Calculated properties

Formula	System	Functional	Remark	Length of the shortest silicon–silicon bond [Å]	Longest Si–Si bond length [Å]	Distance from surface Si to the bonded C atom of the adsorbate [Å]
Si(100)-(2×1) with two Cl atoms per dimer, one at each end	surface Si atom (bonded to 3 Si, and to C of the adsorbate; 1.9 Å below the adsorbate-free surface's top heavy atom) beside reacted InMe3 (split into C2H6ClIn (with Cl from the slab, with no bond to the surface) and CH3 (on Si)), 0.85 nm⁻² coverage	r2SCAN+rVV10	other products may be lower	2.36	2.41	1.88